Simulation summary

cubic CsBaZr₂O₆ (space group No. 225) | r2SCAN | energy of formation -3.0 eV/atom
tetragonal VSbO₄ (space group No. 141) | r2SCAN | calculated band gap 1.6 eV
Ca2Co3O8 (space group P2/c) | r2SCAN+U | bulk modulus 141 GPa
trigonal CoZn₂ (space group No. 164) | r2SCAN | density 8.23 g/cm³ | energy above competing phases 116 meV/atom | cohesive energy 2.51 eV/atom | states at Fermi level 0.52 per eV per atom
monoclinic As₂Se₃(1 0 0) slab (space group No. 12) | r2SCAN+rVV10 | surface energy 0.2 J/m2
tetragonal Tb₄Ga₁₃ (space group No. 123) | r2SCAN | density 7.84 g/cm³ | energy above competing phases 49 meV/atom | states at Fermi level 0.35 per eV per atom
anatase TiO2 (space group I41/amd), (101) surface | r2SCAN+rVV10 | surface energy 0.8 J/m2; vs observed: TiO2 (anatase, I41/amd): mean surface energy = 0.7 J/m²
orthorhombic Hf₂ReN₅ (space group No. 58) | r2SCAN+rVV10 | volume 16 Å³/atom
tetragonal NaGdOs₃Si₃(0 0 1) slab (space group No. 129) | r2SCAN | surface energy 0.2 J/m2
trigonal CsNb₉C₆Se₆ (space group No. 162) | r2SCAN | volume 18 Å³/atom
hexagonal ErNiAl (space group No. 189) | r2SCAN | volume 17 Å³/atom
rhombohedral K₂MgMo₃O₈ (space group No. 160) | r2SCAN | density 4.48 g/cm³ | cohesive energy 5.28 eV/atom